1. a free-standing (001) film of 7 cation layers cut from rutile (P42/mnm) TiO2, bare: HSE06 on r²SCAN+rVV10 geometries (remark: not checked against measurements; these methods wrongly put other TiO2 phases below rutile) energy difference ΔE relative to the bulk tetragonal rutile (P42/mnm) phase 595.6 meV per cation